First-principles data

r2SCAN+U+rVV10 predicts that Ca3VCl8 (R-3m, rhombohedral) has a V 3d orbital occupancy per atom of 3.6, a VBM-referenced center of mass of the occupied V 3d partial DOS of -0.75 eV, a Cl 3p orbital occupancy per atom of 5.7 and a VBM-referenced center of mass of the occupied Cl 3p partial DOS of -3.37 eV.

r2SCAN meta-GGA gives ZnIn5 (P-6m2) a Zn 3d orbital occupancy per atom of 10, an E_F-referenced center of mass of the occupied Zn 3d partial DOS of -7.58 eV, an In 5s orbital occupancy per atom of 1.3, an E_F-referenced center of mass of the occupied In 5s partial DOS of -4.55 eV, an In 5p orbital occupancy per atom of 1.8 and an E_F-referenced center of mass of the occupied In 5p partial DOS of -3.64 eV.

r2SCAN+rVV10 predicts that Sr3Sn2As4 (C2/c, monoclinic) has a Sn 5s orbital occupancy per atom of 1.3, a VBM-referenced center of mass of the occupied Sn 5s partial DOS of -7.87 eV, a Sn 5p orbital occupancy per atom of 2.4, an As 4s orbital occupancy per atom of 1.7, a VBM-referenced center of mass of the occupied As 4s partial DOS of -10.00 eV and an As 4p orbital occupancy per atom of 4.3.

r2SCAN meta-GGA gives YbBi2O4Br (P4/mmm, tetragonal) a Bi 6p orbital occupancy per atom of 1.4, a VBM-referenced center of mass of the occupied Bi 6p partial DOS of -3.57 eV, an O 2p orbital occupancy per atom of 5.0, a VBM-referenced center of mass of the occupied O 2p partial DOS of -2.58 eV, a Br 4p orbital occupancy per atom of 5.5 and a VBM-referenced center of mass of the occupied Br 4p partial DOS of -1.83 eV.

r2SCAN+rVV10 predicts that Pb3Ga2I8 (C2/m, monoclinic) has an I 5p orbital occupancy per atom of 5.2 and a VBM-referenced center of mass of the occupied I 5p partial DOS of -1.78 eV.

r2SCAN meta-GGA gives Y2Sc3Ni2 (C2/m, monoclinic) an Y 4d orbital occupancy per atom of 2.2, an E_F-referenced center of mass of the occupied Y 4d partial DOS of -1.37 eV, a Sc 3d orbital occupancy per atom of 1.8, an E_F-referenced center of mass of the occupied Sc 3d partial DOS of -1.40 eV, a Ni 3d orbital occupancy per atom of 8.9 and an E_F-referenced center of mass of the occupied Ni 3d partial DOS of -2.16 eV.

r2SCAN+rVV10 gives La4BCl4 (C2/m, monoclinic) a Cl 3p orbital occupancy per atom of 5.3 and an E_F-referenced center of mass of the occupied Cl 3p partial DOS of -6.27 eV.

r2SCAN meta-GGA predicts that K2LiVO4 (C2/m, monoclinic) has a K 3p orbital occupancy per atom of 6.0, a VBM-referenced center of mass of the occupied K 3p partial DOS of -11.60 eV, a V 3d orbital occupancy per atom of 3.0, a VBM-referenced center of mass of the occupied V 3d partial DOS of -2.58 eV, an O 2p orbital occupancy per atom of 5.0 and a VBM-referenced center of mass of the occupied O 2p partial DOS of -1.48 eV.

r2SCAN meta-GGA gives K3ReH6 (Fm-3m, cubic) a K 3p orbital occupancy per atom of 6.0, a VBM-referenced center of mass of the occupied K 3p partial DOS of -14.93 eV, a Re 5d orbital occupancy per atom of 5.9, a VBM-referenced center of mass of the occupied Re 5d partial DOS of -2.43 eV, a H 1s orbital occupancy per atom of 1.4 and a VBM-referenced center of mass of the occupied H 1s partial DOS of -3.78 eV.

r2SCAN+U gives NiCo(TeO3)2 (C2, monoclinic) a Te 5p orbital occupancy per atom of 1.9, a VBM-referenced center of mass of the occupied Te 5p partial DOS of -4.66 eV, an O 2p orbital occupancy per atom of 5.1 and a VBM-referenced center of mass of the occupied O 2p partial DOS of -3.30 eV.

r2SCAN meta-GGA gives Ti4NbIr5 (P4/mmm, tetragonal) a Ti 3d orbital occupancy per atom of 2.8, an E_F-referenced center of mass of the occupied Ti 3d partial DOS of -2.98 eV, a Nb 4d orbital occupancy per atom of 4.2, an E_F-referenced center of mass of the occupied Nb 4d partial DOS of -2.67 eV, an Ir 5d orbital occupancy per atom of 7.9 and an E_F-referenced center of mass of the occupied Ir 5d partial DOS of -3.65 eV.

r2SCAN meta-GGA gives SrIn2Ga2 (I4/mmm, tetragonal) an In 5s orbital occupancy per atom of 1.1, an E_F-referenced center of mass of the occupied In 5s partial DOS of -5.72 eV, an In 5p orbital occupancy per atom of 2.1, an E_F-referenced center of mass of the occupied In 5p partial DOS of -3.63 eV, a Ga 4s orbital occupancy per atom of 1.1 and an E_F-referenced center of mass of the occupied Ga 4s partial DOS of -6.91 eV.